Computed values

1. Ca4AuSnN2 [Amm2]: DFT-r2SCAN avg. Bader vol. (Ca) 14.3 Å3, avg. Bader vol. (Au) 34.4 Å3, avg. Bader vol. (Sn) 34.4 Å3, avg. Bader vol. (N) 21.0 Å3
2. pyrochlore terbium tin oxide: DFT-r2SCAN avg. Bader vol. (Tb) 13.9 Å3, avg. Bader vol. (Sn) 10.0 Å3, avg. Bader vol. (O) 13.4 Å3
3. NiIr3Si2 [Pmc21]: DFT-r2SCAN avg. Bader vol. (Ni) 10.5 Å3, avg. Bader vol. (Ir) 17.2 Å3, avg. Bader vol. (Si) 7.7 Å3
4. LiBiMgO4 [#74]: DFT-r2SCAN avg. Bader vol. (Li) 3.5 Å3, avg. Bader vol. (Bi) 12.7 Å3, avg. Bader vol. (Mg) 4.7 Å3, avg. Bader vol. (O) 16.2 Å3
5. Sc4Co7Si6 [#229]: DFT-r2SCAN avg. Bader vol. (Sc) 9.7 Å3, avg. Bader vol. (Co) 13.4 Å3, avg. Bader vol. (Si) 15.3 Å3
6. KSn2VBr8 [P-1]: r²SCAN+U+rVV10 avg. Bader vol. (K) 23.3 Å3, avg. Bader vol. (Sn) 26.0 Å3, avg. Bader vol. (V) 10.3 Å3, avg. Bader vol. (Br) 36.6 Å3
7. Sc6Pd5In [#71]: DFT-r2SCAN avg. Bader vol. (Sc) 11.2 Å3, avg. Bader vol. (Pd) 25.9 Å3, avg. Bader vol. (In) 26.0 Å3
8. NaTl2GaBr4 [#10]: r²SCAN+rVV10 avg. Bader vol. (Na) 10.0 Å3, avg. Bader vol. (Tl) 32.2 Å3, avg. Bader vol. (Ga) 23.6 Å3, avg. Bader vol. (Br) 38.9 Å3
9. Y3Ni3Ga8 [#8]: DFT-r2SCAN avg. Bader vol. (Y) 15.3 Å3, avg. Bader vol. (Ni) 16.4 Å3, avg. Bader vol. (Ga) 18.2 Å3
10. Cu6SnGe [#25]: DFT-r2SCAN avg. Bader vol. (Cu) 12.1 Å3, avg. Bader vol. (Sn) 17.6 Å3, avg. Bader vol. (Ge) 15.5 Å3
11. Hf4Cr2In5 [#10]: DFT-r2SCAN avg. Bader vol. (Hf) 17.3 Å3, avg. Bader vol. (Cr) 17.3 Å3, avg. Bader vol. (In) 25.1 Å3
12. FeCo4Zn2 [#65]: DFT-r2SCAN avg. Bader vol. (Fe) 10.7 Å3, avg. Bader vol. (Co) 11.5 Å3, avg. Bader vol. (Zn) 14.3 Å3
13. BaPo(BO3)2 [#148]: DFT-r2SCAN avg. Bader vol. (Ba) 25.0 Å3, avg. Bader vol. (B) 1.7 Å3, avg. Bader vol. (Po) 15.4 Å3, avg. Bader vol. (O) 16.5 Å3
14. Tl8Br4Cl3F [#12]: r²SCAN+rVV10 avg. Bader vol. (Tl) 31.7 Å3, avg. Bader vol. (Br) 38.8 Å3, avg. Bader vol. (Cl) 31.1 Å3, avg. Bader vol. (F) 17.0 Å3
15. Rb2KUF6 [#14]: r²SCAN+U avg. Bader vol. (Rb) 27.3 Å3, avg. Bader vol. (K) 19.6 Å3, avg. Bader vol. (U) 20.4 Å3, avg. Bader vol. (F) 19.0 Å3
16. NdRh2Si2 [I4/mmm]: DFT-r2SCAN avg. Bader vol. (Nd) 18.3 Å3, avg. Bader vol. (Rh) 18.7 Å3, avg. Bader vol. (Si) 14.5 Å3
17. Pt3Si [#11]: DFT-r2SCAN avg. Bader vol. (Pt) 17.4 Å3, avg. Bader vol. (Si) 7.7 Å3
18. C5H12BrNO [#11]: r²SCAN+rVV10 avg. Bader vol. (C) 8.1 Å3, avg. Bader vol. (H) 5.9 Å3, avg. Bader vol. (O) 14.4 Å3, avg. Bader vol. (N) 8.7 Å3, avg. Bader vol. (Br) 43.2 Å3
19. fcc elemental iron [#225]: DFT-r2SCAN avg. Bader vol. (Fe) 12.1 Å3
20. Nb3MoMn2 [P4/mmm]: DFT-r2SCAN avg. Bader vol. (Nb) 15.7 Å3, avg. Bader vol. (Mo) 17.9 Å3, avg. Bader vol. (Mn) 15.0 Å3
21. SrCaAg2 [#51]: DFT-r2SCAN avg. Bader vol. (Sr) 22.4 Å3, avg. Bader vol. (Ca) 17.3 Å3, avg. Bader vol. (Ag) 38.7 Å3
22. RbHg2 [#74]: DFT-r2SCAN avg. Bader vol. (Rb) 29.8 Å3, avg. Bader vol. (Hg) 37.2 Å3
23. ZrCrAl4 [#51]: DFT-r2SCAN avg. Bader vol. (Zr) 17.2 Å3, avg. Bader vol. (Cr) 25.0 Å3, avg. Bader vol. (Al) 14.7 Å3
24. Ta2CuSi [#38]: DFT-r2SCAN avg. Bader vol. (Ta) 15.1 Å3, avg. Bader vol. (Cu) 14.1 Å3, avg. Bader vol. (Si) 15.7 Å3